{"compound": "ScAgGe", "space_group": "No. 189", "system": "r2SCAN structure", "method": "HSE06 + Boltzmann transport with a constant mean free path", "remark": "the same calculation in r2SCAN missed its lab check; the mean Hall coefficient's sign depends on the scattering that is assumed; so anisotropic that a polycrystal's value can lie far from the mean", "ordinary Hall effect (OHE) coefficient in a weak a-axis magnetic field at 295 K (negative for electrons) [×10⁻¹⁰ m³/C]": -54.2, "low-field ordinary R_H (295 K, H ∥ c) [×10⁻¹⁰ m³/C]": 61.9, "directional mean of the ordinary Hall coefficient for ω_cτ ≪ 1 at 295 K (R_H < 0 for electrons) [×10⁻¹⁰ m³/C]": -15.5}